isotropic Eliashberg theory in r2SCAN gives monoclinic Hf₅O₂N₅ [C2/m, No. 12] a T_c (iso. Eliashberg, r2SCAN) of 0.3 K.